Calculated properties

When Ce-alloyed polar Pca2₁ HfO2 with Ce on 6.25% of cation sites ((111) layer under equibiaxial strain of -3%, one Hf30Ce2O64 special quasi-random cell, domain-wall-free switching with interchange of spacer and polar sublayers) is calculated with r²SCAN+rVV10 (remark: this method missed its lab check; real films switch at far lower fields), the intrinsic coercive field for forward switching, from the steepest slope of the energy path is 8.9 MV/cm and the intrinsic coercive field from the maximum slope of the switching path, backward is 9.1 MV/cm.
We ran DFT (r2SCAN) on Ce-alloyed polar Pca2₁ Hf0.5Zr0.5O2 with Ce on 6.25% of cation sites ((111) layer under equibiaxial strain of 0%, one Hf15Zr15Ce2O64 special quasi-random cell, domain-wall-free switching through Pbcm with oxygen displaced across the cation layers) (remark: the same calculation in r2SCAN+rVV10 missed its lab check; real films switch at far lower fields) and found that its intrinsic coercive field for forward switching, from the steepest slope of the energy path is 16.0 MV/cm and its intrinsic coercive field from the maximum slope of the switching path, backward is 16.2 MV/cm.
We ran DFT (r2SCAN) on wurtzite GaN with La on 16.7% of the cation sites ((0001) film at +2% biaxial strain, one quasi-random Ga40La8N48 cell, uniform polarization reversal through the layered hexagonal structure) (remark: the same calculation in r2SCAN+rVV10 missed its lab check; real films switch at far lower fields) and found that its intrinsic coercive field for forward switching, from the steepest slope of the energy path is 33.8 MV/cm and its intrinsic coercive field from the maximum slope of the switching path, backward is 34.0 MV/cm.
We ran DFT (LDA) on w-GaN:B with B at 16.7% of cation sites ((0001) film with εxx = εyy = -2% in the film plane, one Ga40B8N48 SQS supercell, all dipoles reversed together via the layered hexagonal structure) (remark: the same calculation in r2SCAN+rVV10 missed its lab check; real films switch at far lower fields) and found that its intrinsic coercive field for forward switching, from the steepest slope of the energy path is 49.3 MV/cm and its intrinsic coercive field from the maximum slope of the switching path, backward is 47.6 MV/cm.
When w-AlN:Lu with Lu at 33.3% of cation sites ((0001) film with εxx = εyy = +1% in the film plane, one Al32Lu16N48 SQS supercell, all dipoles reversed together via the layered hexagonal structure) is calculated with DFT (r2SCAN) (remark: the same calculation in r2SCAN+rVV10 missed its lab check; real films switch at far lower fields), the intrinsic coercive field for forward switching, from the steepest slope of the energy path is 24.2 MV/cm and the intrinsic coercive field from the maximum slope of the switching path, backward is 24.2 MV/cm.
We ran DFT (r2SCAN) on HfO2:Mg (Pca2₁, 3.12% cation-site substitution, 1.56% of O sites vacant for charge balance) ((111) layer under equibiaxial strain of +2%, one Hf31MgO63 special quasi-random cell, domain-wall-free switching with interchange of spacer and polar sublayers) (remark: the same calculation in r2SCAN+rVV10 missed its lab check; another path to the same state is lower; real films switch at far lower fields) and found that its intrinsic coercive field for forward switching, from the steepest slope of the energy path is 10.3 MV/cm and its intrinsic coercive field from the maximum slope of the switching path, backward is 8.4 MV/cm.
We ran DFT-PBEsol on ferroelectric Pca21-phase Hf0.25Zr0.75O2 with uncompensated V_O (1.56% of O sites) (no applied stress, one quasirandom Zr24Hf8O63 supercell, single-domain homogeneous reversal, Pbcm-mediated, O crossing from one side of the cation planes to the other) (remark: the same calculation in r2SCAN+rVV10 missed its lab check; real films switch at far lower fields) and found that its intrinsic coercive field for forward switching, from the steepest slope of the energy path is 14.7 MV/cm and its intrinsic coercive field from the maximum slope of the switching path, backward is 14.5 MV/cm.
We ran DFT (LDA) on polar orthorhombic (Pca21) HfO2 with Ba on 3.12% of the cation sites and compensating vacancies on 1.56% of the O sites ((111) film at -3% biaxial strain, one quasi-random Hf31BaO63 cell, uniform polarization reversal through the tetragonal structure) (remark: the same calculation in r2SCAN+rVV10 missed its lab check; the tetragonal structure is no minimum here, so the path may pass by others; real films switch at far lower fields) and found that its intrinsic coercive field for forward switching, from the steepest slope of the energy path is 22.3 MV/cm and its intrinsic coercive field from the maximum slope of the switching path, backward is 13.9 MV/cm.
We ran DFT (LDA) on Ga,Ta-codoped polar orthorhombic Hf0.5Zr0.5O2 (Pca2₁) with 12.5% Ga and 12.5% Ta on the cation sites (no applied stress, one quasirandom Hf12Zr12Ga4Ta4O64 supercell, single-domain homogeneous reversal, Pbcm-mediated, O crossing from one side of the cation planes to the other) (remark: the same calculation in r2SCAN+rVV10 missed its lab check; real films switch at far lower fields) and found that its intrinsic coercive field for forward switching, from the steepest slope of the energy path is 13.8 MV/cm and its intrinsic coercive field from the maximum slope of the switching path, backward is 13.9 MV/cm.
We ran DFT-PBEsol on polar orthorhombic (Pca21) Hf0.5Zr0.5O2 with Sn on 6.25% of the cation sites (stress-free, one quasi-random Hf15Zr15Sn2O64 cell, uniform polarization reversal through the tetragonal structure) (remark: the same calculation in r2SCAN+rVV10 missed its lab check; real films switch at far lower fields) and found that its intrinsic coercive field for forward switching, from the steepest slope of the energy path is 13.4 MV/cm and its intrinsic coercive field from the maximum slope of the switching path, backward is 13.8 MV/cm.
When Ge-alloyed polar Pca2₁ Hf0.5Zr0.5O2 with Ge on 6.25% of cation sites ((001) layer under equibiaxial strain of -1%, one Hf15Zr15Ge2O64 special quasi-random cell, domain-wall-free switching with interchange of spacer and polar sublayers) is calculated with DFT (r2SCAN) (remark: the same calculation in r2SCAN+rVV10 missed its lab check; real films switch at far lower fields), the intrinsic coercive field for forward switching, from the steepest slope of the energy path is 10.1 MV/cm and the intrinsic coercive field from the maximum slope of the switching path, backward is 9.4 MV/cm.
When w-AlN:Gd with Gd at 33.3% of cation sites ((0001) film with εxx = εyy = -1% in the film plane, one Al32Gd16N48 SQS supercell, all dipoles reversed together via the layered hexagonal structure) is calculated with DFT-PBEsol (remark: the same calculation in r2SCAN+rVV10 missed its lab check; real films switch at far lower fields), the intrinsic coercive field for forward switching, from the steepest slope of the energy path is 34.6 MV/cm and the intrinsic coercive field from the maximum slope of the switching path, backward is 34.3 MV/cm.
When ZrO2:Sc (Pca2₁, 6.25% cation-site substitution, 1.56% of O sites vacant for charge balance) ((001) layer under equibiaxial strain of -2%, one Zr30Sc2O63 special quasi-random cell, domain-wall-free switching with interchange of spacer and polar sublayers) is calculated with DFT-PBEsol (remark: the same calculation in r2SCAN+rVV10 missed its lab check; real films switch at far lower fields), the intrinsic coercive field for forward switching, from the steepest slope of the energy path is 8.2 MV/cm and the intrinsic coercive field from the maximum slope of the switching path, backward is 6.5 MV/cm.
When Y,Nb-codoped polar orthorhombic Hf0.5Zr0.5O2 (Pca2₁) with 12.5% Y and 12.5% Nb on the cation sites (σ = 0, Hf12Zr12Y4Nb4O64 SQS (one configuration), homogeneous P reversal through P4_2/nmc) is calculated with DFT-PBEsol (remark: the same calculation in r2SCAN+rVV10 missed its lab check; real films switch at far lower fields), the intrinsic coercive field for forward switching, from the steepest slope of the energy path is 9.1 MV/cm and the intrinsic coercive field from the maximum slope of the switching path, backward is 10.2 MV/cm.
When polar orthorhombic (Pca21) HfO2 ((001) film at -2% biaxial strain, uniform polarization reversal with the polar and spacer layers swapping roles) is calculated with r²SCAN+rVV10 (remark: this method missed its lab check; real films switch at far lower fields), the intrinsic coercive field for forward switching, from the steepest slope of the energy path is 21.4 MV/cm and the intrinsic coercive field from the maximum slope of the switching path, backward is 21.0 MV/cm.
We ran DFT-PBEsol on Te-alloyed polar Pca2₁ ZrO2 with Te on 6.25% of cation sites (σ = 0, Zr30Te2O64 SQS (one configuration), homogeneous P reversal through P4_2/nmc) (remark: the same calculation in r2SCAN+rVV10 missed its lab check; real films switch at far lower fields) and found that its intrinsic coercive field for forward switching, from the steepest slope of the energy path is 15.7 MV/cm and its intrinsic coercive field from the maximum slope of the switching path, backward is 15.7 MV/cm.
When polar orthorhombic ZrO2 (space group Pca2_1) with 12.5% of the cations replaced by Sc and 6.25% of the anions replaced by F (zero stress, single Zr28Sc4O60F4 SQS cell, homogeneous polarization switching with polar and spacer layers interchanged) is calculated with DFT-PBEsol (remark: the same calculation in r2SCAN+rVV10 missed its lab check; real films switch at far lower fields), the intrinsic coercive field for forward switching, from the steepest slope of the energy path is 12.8 MV/cm and the intrinsic coercive field from the maximum slope of the switching path, backward is 5.9 MV/cm.
We ran DFT (LDA) on Ti-alloyed polar Pca2₁ ZrO2 with Ti on 6.25% of cation sites ((111) layer under equibiaxial strain of -1%, one Zr30Ti2O64 special quasi-random cell, domain-wall-free switching with interchange of spacer and polar sublayers) (remark: the same calculation in r2SCAN+rVV10 missed its lab check; real films switch at far lower fields) and found that its intrinsic coercive field for forward switching, from the steepest slope of the energy path is 10.5 MV/cm and its intrinsic coercive field from the maximum slope of the switching path, backward is 10.5 MV/cm.
When Hf0.5Zr0.5O2:Al (Pca2₁, 6.25% cation-site substitution, 1.56% of O sites vacant for charge balance) (no applied stress, one quasirandom Hf15Zr15Al2O63 supercell, single-domain homogeneous reversal, Pbcm-mediated, O crossing from one side of the cation planes to the other) is calculated with DFT (LDA) (remark: the same calculation in r2SCAN+rVV10 missed its lab check; real films switch at far lower fields), the intrinsic coercive field for forward switching, from the steepest slope of the energy path is 18.5 MV/cm and the intrinsic coercive field from the maximum slope of the switching path, backward is 16.1 MV/cm.
When w-Al0.75Sc0.25N:B with B at 2.08% of cation sites (stress-free, one Al35Sc12BN48 SQS, homogeneous ferroelectric reversal along the path through the layered-hexagonal nonpolar reference) is calculated with DFT (LDA) (remark: the same calculation in r2SCAN+rVV10 missed its lab check; real films switch at far lower fields), the intrinsic coercive field for forward switching, from the steepest slope of the energy path is 13.6 MV/cm and the intrinsic coercive field from the maximum slope of the switching path, backward is 13.4 MV/cm.
We ran DFT-PBEsol on polar orthorhombic (Pca21) HfO2 with Ti on 6.25% of the cation sites ((111) film at 0% biaxial strain, one quasi-random Hf30Ti2O64 cell, uniform polarization reversal with oxygen crossing the cation planes, through Pbcm) (remark: the same calculation in r2SCAN+rVV10 missed its lab check; real films switch at far lower fields) and found that its intrinsic coercive field for forward switching, from the steepest slope of the energy path is 17.1 MV/cm and its intrinsic coercive field from the maximum slope of the switching path, backward is 17.6 MV/cm.
When Sn-alloyed polar Pca2₁ Hf0.5Zr0.5O2 with Sn on 12.5% of cation sites (no applied stress, one quasirandom Hf14Zr14Sn4O64 supercell, single-domain homogeneous reversal, Pbcm-mediated, O crossing from one side of the cation planes to the other) is calculated with DFT-PBEsol (remark: the same calculation in r2SCAN+rVV10 missed its lab check; real films switch at far lower fields), the intrinsic coercive field for forward switching, from the steepest slope of the energy path is 15.0 MV/cm and the intrinsic coercive field from the maximum slope of the switching path, backward is 15.1 MV/cm.
When wurtzite ZnO with uncompensated vacancies on 4.17% of the O sites (stress-free, Zn48O46 cell, uniform polarization reversal through the layered hexagonal structure) is calculated with r²SCAN+rVV10 (remark: this method missed its lab check; real films switch at far lower fields), the intrinsic coercive field for forward switching, from the steepest slope of the energy path is 18.7 MV/cm and the intrinsic coercive field from the maximum slope of the switching path, backward is 18.6 MV/cm.
We ran DFT (LDA) on wurtzite AlN with Sc on 27.1% of the cation sites ((0001) film at -1% biaxial strain, one quasi-random Al35Sc13N48 cell, uniform polarization reversal through the layered hexagonal structure) (remark: the same calculation in r2SCAN+rVV10 missed its lab check; real films switch at far lower fields) and found that its intrinsic coercive field for forward switching, from the steepest slope of the energy path is 28.1 MV/cm and its intrinsic coercive field from the maximum slope of the switching path, backward is 27.8 MV/cm.
We ran DFT (r2SCAN) on polar orthorhombic ZrO2 (space group Pca2_1) with 6.25% of the cations replaced by Gd and 3.12% of the anions replaced by F (σ = 0, Zr30Gd2O62F2 SQS (one configuration), homogeneous P reversal through P4_2/nmc) (remark: the same calculation in r2SCAN+rVV10 missed its lab check; real films switch at far lower fields) and found that its intrinsic coercive field for forward switching, from the steepest slope of the energy path is 8.7 MV/cm and its intrinsic coercive field from the maximum slope of the switching path, backward is 8.4 MV/cm.
We ran DFT-PBEsol on HfO2:In (Pca2₁, 12.5% cation-site substitution, 3.12% of O sites vacant for charge balance) (zero stress, single Hf28In4O62 SQS cell, homogeneous polarization switching with polar and spacer layers interchanged) (remark: the same calculation in r2SCAN+rVV10 missed its lab check; real films switch at far lower fields) and found that its intrinsic coercive field for forward switching, from the steepest slope of the energy path is 11.7 MV/cm and its intrinsic coercive field from the maximum slope of the switching path, backward is 14.7 MV/cm.
When polar orthorhombic (Pca21) ZrO2 with Y on 3.12% of the cation sites and Ta on 3.12% of the cation sites (stress-free, one quasi-random Zr30YTaO64 cell, uniform polarization reversal with the polar and spacer layers swapping roles) is calculated with r²SCAN+rVV10 (remark: this method missed its lab check; another path to the same state is lower; real films switch at far lower fields), the intrinsic coercive field for forward switching, from the steepest slope of the energy path is 15.3 MV/cm and the intrinsic coercive field from the maximum slope of the switching path, backward is 15.1 MV/cm.
We ran r²SCAN+rVV10 on polar orthorhombic (Pca21) Hf0.5Zr0.5O2 with Ga on 6.25% of the cation sites and compensating vacancies on 1.56% of the O sites ((111) film at -1% biaxial strain, one quasi-random Hf15Zr15Ga2O63 cell, uniform polarization reversal through the tetragonal structure) (remark: this method missed its lab check; the tetragonal structure is distorted; real films switch at far lower fields) and found that its intrinsic coercive field for forward switching, from the steepest slope of the energy path is 11.7 MV/cm and its intrinsic coercive field from the maximum slope of the switching path, backward is 5.5 MV/cm.
We ran DFT (r2SCAN) on Pca21-phase HfO2 with Zr on 25% of cation sites, the Zr dopants taking adjacent cation planes normal to the polar phase's c axis in succession (Pbcm-mediated uniform switching, O displaced through the metal planes, Hf24Zr8O64 supercell, no external stress) (remark: the same calculation in r2SCAN+rVV10 missed its lab check; real films switch at far lower fields) and found that its intrinsic coercive field for forward switching, from the steepest slope of the energy path is 17.4 MV/cm and its intrinsic coercive field from the maximum slope of the switching path, backward is 17.4 MV/cm.
When w-Al0.67Sc0.33N:La with La at 16.7% of cation sites ((0001) film with εxx = εyy = +3% in the film plane, one Al24Sc16La8N48 SQS supercell, all dipoles reversed together via the layered hexagonal structure) is calculated with r²SCAN+rVV10 (remark: this method missed its lab check; real films switch at far lower fields), the intrinsic coercive field for forward switching, from the steepest slope of the energy path is 16.2 MV/cm and the intrinsic coercive field from the maximum slope of the switching path, backward is 15.9 MV/cm.
We ran DFT (LDA) on wurtzite GaN with Sc on 41.7% of the cation sites, with the dopants filling adjacent basal planes in turn (stress-free, Ga28Sc20N48 cell, uniform polarization reversal through the layered hexagonal structure) (remark: the same calculation in r2SCAN+rVV10 missed its lab check; real films switch at far lower fields) and found that its intrinsic coercive field for forward switching, from the steepest slope of the energy path is 19.7 MV/cm and its intrinsic coercive field from the maximum slope of the switching path, backward is 15.7 MV/cm.
When Ge-alloyed polar Pca2₁ ZrO2 with Ge on 9.38% of cation sites (no applied stress, one quasirandom Zr29Ge3O64 supercell, single-domain homogeneous reversal, Pbcm-mediated, O crossing from one side of the cation planes to the other) is calculated with DFT-PBEsol (remark: the same calculation in r2SCAN+rVV10 missed its lab check; the polar phase is strongly distorted; real films switch at far lower fields), the intrinsic coercive field for forward switching, from the steepest slope of the energy path is 16.9 MV/cm and the intrinsic coercive field from the maximum slope of the switching path, backward is 17.5 MV/cm.